First-principles data

| Formula | Space group | Case | Theory | Remark | Result |
|---|---|---|---|---|---|
| 4H-SiC | P63mc | defect pair of N replacing C and Cl replacing C, 4H polytype, charge -1, spin 1/2, on the hexagonal site of C and the hexagonal site of C, about C1 symmetry | DD-PBE0 on HSE06 geometries | - | net unpaired spin on all carbon atoms combined 0.30 electrons; net unpaired spin on all chlorine atoms combined 0.02 electrons; net unpaired spin on all nitrogen atoms combined 0.00 electrons; net unpaired spin on all silicon atoms combined 0.68 electrons |
| baddeleyite-type HfO2 | - | defect pair of Sn replacing Hf and F replacing O, charge 0, spin 1/2, on the O site with 3 Hf at a mean 2.08 Å, about C1 symmetry, nucleus: O with 3 Hf at 2.13 to 2.21 Å and 1 Sn at 2.21 Å, 2.21 Å from the atom with the most spin | hybrid DFT (HSE06) | this charge is never the stable one | smallest-magnitude principal value of the ¹⁷O hyperfine tensor -81.6 MHz; intermediate-magnitude principal value of the ¹⁷O hyperfine tensor -82.1 MHz; largest-magnitude principal value of the ¹⁷O hyperfine tensor -121 MHz; core spin-polarisation contribution to A_iso(¹⁷O) 9.41 MHz |
| parallel bilayer of H-WTe2 on GaS in AbbA BcB stacking | - | sites lettered from the bottom, anions in capitals, strained to a common lattice | optB86b-vdW | not checked against measurements | out-of-plane potential difference (top minus bottom, in vacuum) -15.6 mV; interlayer shear phonon frequency with the layers treated as rigid 12.9 cm⁻¹; ω_LBM (rigid layers) 25.8 cm⁻¹ |
| monoclinic ZrO2 | P21/c | Pt on Zr's site, charge -1, spin 1/2, about C1 symmetry, nucleus: Pt with 6 O at 1.98 to 2.29 Å, part of the defect and with the most spin | PBEsol on HSE06 geometries | transition-metal guests' couplings missed their lab check; this charge is never the stable one; the orbital term is left out, and may be large | anisotropic ¹⁹⁵Pt hyperfine coupling constant b (A∥ = a + 2b) 242 MHz |
| aqueous Hf–N bond cleavage by H2O in Hf(OH)3-NH2 (oxidized Hf nitride surface cluster) | - | 3 further explicit waters, in pure water, hydrolysis | LC-ωPBE-D3(BJ)/SMD//B3LYP-D4 | this method missed its lab check; the metal has fewer neighbors than in many solids, so may react far more easily than its film; the metal may hold too few waters; ωB97M-V's barriers on metals are below measured ones | effective activation Gibbs energy at 25 °C (maximum rise above the lowest preceding minimum, reactants included) 53.1 kJ/mol; log10 of the pseudo-first-order Eyring rate constant per bond in s⁻¹ at 25 °C in pure water 3.5 |
| monolayer ZrOI2 (NbOI2 type) | - | relaxed from a polar start | DFT-PBEsol | the same calculation in r2SCAN+rVV10 missed its lab check; it has no polar well | polar displacement of the metals along the metal-oxygen chain axis 0.000 Å |
| Pd(100) + 13.2 Cl/nm² (adsorbed on the bare surface) | - | reaction HCl(g) → Cl(surface) + 1/2 H2(g), 1.21 nm² cell | r²SCAN+rVV10 | this method missed its lab check; a rebuilt layer, which a real surface needn't reach; its electronic state is in doubt; r2SCAN+rVV10's magnetism here may be an artefact | mean reaction energy between zero coverage and this coverage -0.52 eV |
| β-Si3N4(0001) with 6.0 NH2 and 6.0 NH per nm² | - | reaction N-H* + Sn(iPr)(NMe2)3 → N-Sn(iPr)(NMe2)2* + HNMe2 (first ligand exchange), 1.50 nm² cell | r²SCAN+rVV10 | - | ZPE correction to the activation energy relative to the adsorbed state -0.08 eV; zero-point vibrational energy (ZPVE) correction to the transition state energy with respect to the isolated reactants -0.06 eV; ΔZPE of adsorption prior to reaction 0.02 eV; zero-point vibrational energy (ZPVE) correction to the energy of reaction, from separated reactants to separated products 0.01 eV |
| V2AlC (vanadium aluminum carbide) | P63/mmc | vacancy-mediated Ga diffusion, on Al's site, paired with a vacancy of Al | DFT (r2SCAN) | not checked against measurements | solute–vacancy binding enthalpy at 0 K (positive when the pair is bound) 0.08 eV |
| Al(CH3)2Cl* → Al(CH3)Cl* + CH3* step on a mixed Al/Sc-terminated Al3Sc(111) slab carrying 5.2 co-adsorbed I per nm² | - | 1.16 nm² cell | r²SCAN+rVV10//rev-vdW-DF2 | the same calculation in rev-vdW-DF2 missed its lab check on clean surfaces' barriers; the layer rearranges into a higher form than its reference, and a lower one may exist; any barrier to entering the layer is left out | E_a,app (from the gas-phase reactant) -0.12 eV |
| amorphous GaZnO_x (Ga/Zn = 5/1) | - | Ga atom (bonded to 4 O; 3.73 Å from the defect) at an O vacancy with one H 2.0 Å away (charge -1; as H on metal; the missing O was bonded to 3 Ga; the metals nearest to the vacant site are Ga at 1.2 Å, Ga at 1.5 Å, Ga at 2.9 Å, Ga at 3.3 Å and Ga at 3.5 Å) | HSE06 on r²SCAN geometries | such values missed their lab check; a learned potential made the glass; metals trap two of the electrons; includes a lasting rearrangement of the glass; the sign means little, as η is near 1 | ⁷¹Ga NMR quadrupolar coupling parameter C_Q -8.5 MHz |
| diffusion of argon in bulk rhodium | - | - | DFT-PBEsol | the same calculation in r2SCAN missed its lab check | substitutional Ar energy relative to the most stable Ar site there 0.00 eV; energy difference between the substitutional Ar–vacancy pair on Rh sites and the most stable state of Ar there 0.62 eV |
| Si2N2O (amorphous, surface groups per nm²: 1.7 NH2, 3.4 OH, 3.4 NH) | - | etch step (*N)(*O)2Si(NH2) + HF(g) + NH3(g) → (*N)(*O)SiF(NH2) + *OH + NH3(g) (HF breaking the Si-O back bond, with NH3 as the proton's relay), at the Si that starts bonded to O at 1.63, O at 1.64, N at 1.71 and N at 1.72 Å, whose 1.63 Å bond breaks, 1.18 nm² cell | r²SCAN+rVV10 | its edge-sharing tetrahedra may be unusually reactive; one patch of a glass that a learned potential made; one site of one small amorphous model; the surface is metastable, as it has a lower form | length of the newly formed Si–F bond in the product 1.59 Å; length of the newly formed O–H bond in the product 0.97 Å |
| monoclinic Ga2O3 | - | defect pair of H in an interstitial position and Ca replacing Ga, on the Ga site with 6 O neighbours at a mean 2.00 Å, net spin 1 μB at charge +1 and 0 μB at charge 0 | DD-r²SCAN | such values missed their lab check | emission linewidth at 0 K for electron capture by the +1 charge state 0.59 eV |
| gaseous GeEtCl2 | - | name: dichloro(ethyl)germanium | G0W0@ωB97X-D3(BJ)//ωB97X-D3(BJ) | not checked against measurements | binding energy of occupied level 13 counted down from the HOMO, degenerate levels counted once 16.1 eV; binding energy of occupied level 14 counted down from the HOMO, degenerate levels counted once 16.9 eV; binding energy of occupied level 15 counted down from the HOMO, degenerate levels counted once 17.4 eV; binding energy of occupied level 16 counted down from the HOMO, degenerate levels counted once 21.1 eV; binding energy of occupied level 17 counted down from the HOMO, degenerate levels counted once 24.6 eV; binding energy of occupied level 18 counted down from the HOMO, degenerate levels counted once 24.7 eV |
| a-InGaZnO (In:Ga:Zn = 3:2:1) | - | O atom (bonded to 1 In and 2 Ga; to 2 In and 2 Ga without the defect; 2.53 Å from the defect) at interstitial H (charge -1; as H on metal; nearest metals In at 1.8 Å, In at 1.9 Å, Ga at 2.9 Å, Ga at 3.0 Å and Ga at 3.1 Å) | DFT (r2SCAN) | such values missed their lab check; a learned potential made the glass; usually not the lowest form at this charge; includes a lasting rearrangement of the glass | ¹⁷O quadrupolar coupling constant C_Q 4.48 MHz; asymmetry η_Q of the quadrupole coupling tensor 0.66 |
| atom of magnesium in place of silicon at the coincidence boundary between Si-terminated (111) CoSi2 and Ta-terminated (0001) TaN of the WC structure type | - | substituting on the most open Si site, one solute atom per 0.86 nm², matched at 7:12 surface cells, rotated by 10.9°, TaN strained by -2.2% and -2.2% | DFT (r2SCAN) | not checked against measurements; an idealized interface, with no sites tried inside the TaN | energy change on moving the solute from a substitutional site in bulk CoSi2 to the segregation site 0.93 eV |
| transition state of the gas-phase protolysis Ru(EtCp)(dmpd) + HI → Ru(dmpd)I + EtCpH | - | singlet path; EtCpH: 1-ethylcyclopentadiene, dmpd: 2,4-dimethylpentadienyl | ωB97X-D3(BJ) | a structure keeps a stray imaginary mode | incipient H–C bond distance 1.87 Å; Mayer bond order of the forming H-C bond 0.12 |
| gaseous CoCp(C2H4)2 | - | name: (cyclopentadienyl)bis(ethylene)cobalt | G0W0@ωB97X-D3(BJ)//ωB97X-D3(BJ) | not checked against measurements | binding energy of occupied level 7 counted down from the HOMO, degenerate levels counted once 9.7 eV; binding energy of occupied level 8 counted down from the HOMO, degenerate levels counted once 10.4 eV; binding energy of occupied level 9 counted down from the HOMO, degenerate levels counted once 12.0 eV; binding energy of occupied level 10 counted down from the HOMO, degenerate levels counted once 12.8 eV; binding energy of occupied level 11 counted down from the HOMO, degenerate levels counted once 13.2 eV; binding energy of occupied level 12 counted down from the HOMO, degenerate levels counted once 13.6 eV |
| wurtzite GaN | - | defect pair of Mg replacing Ga and As replacing N, charge 0, spin 1/2, about C3v symmetry, nucleus: Ga with 4 N at 1.94 to 1.95 Å, 4.64 Å from the atom with the most spin, mean of 6 alike | DD-PBE0 on HSE06 geometries | the isotropic part lacks core polarization | ⁶⁹Ga isotropic hyperfine coupling -4.20 MHz; b(⁶⁹Ga) (axial hf term, A∥ = a + 2b) 0.86 MHz |
| O vacancy in amorphous In–Ga–O with a cation ratio In:Ga of 2:1 | - | 180-atom sample no. 7 | r²SCAN + transition-state theory | a learned potential made the glass; not checked against measurements; corrected for the glass's own relaxation | log10 of the pre-exponential factor of the diffusion coefficient in cm²/s, q = +2, from 100 to 400 °C -1.1 |
| otherwise adsorbate-free InSb(110) surface | - | reaction CH3* + H* → CH4(g) (recombinative desorption) at two top atoms that face each other across a trough (In-CH3 and Sb-H), 1.80 nm² cell | transition-state theory on r²SCAN+rVV10 | this method missed its lab check on barriers | log10[k(300 °C)/s⁻¹] 5.1; log10[k(400 °C)/s⁻¹] 6.1; log10[k(500 °C)/s⁻¹] 6.9 |
| BN | F-43m | vanadium (V, which isn't a vacancy) on B's site, charge -1, spin 3/2, about C3v symmetry, nucleus: N with 4 B at 1.56 to 1.59 Å, 3.01 Å from the atom with the most spin, mean of 3 alike | r²SCAN on HSE06 geometries | in a test radical the isotropic part was over 25% off the all-electron value | ¹⁴N isotropic hyperfine coupling constant 3.02 MHz; ¹⁴N dipolar HFCC A_dip (A∥ = A_iso + 2A_dip) 0.18 MHz |
| Al4Sb3As | P-43m | Ca on Al's site, an ordered alloy | r²SCAN+rVV10 with HSE06 band edges | not converged with the cell's size; spin-orbit coupling matters here, and is left out; this method missed its lab check | (0/1-) thermodynamic transition level above the valence band edge 0.30 eV; (0/1-) thermodynamic transition level below the conduction band edge 1.13 eV |